Task: estimate the r²SCAN result for Li<sub>2</sub>TlAsCl<sub>6</sub> (R-3).
Answer: lowest optical-branch frequency at the BZ center (negative for an imaginary mode) 33.52 cm-1, one-third of the trace of the high-frequency dielectric tensor 3.481, static refractive index n(0) averaged over directions 1.866 and birefringence (n<sub>e</sub> − n<sub>o</sub>) -0.022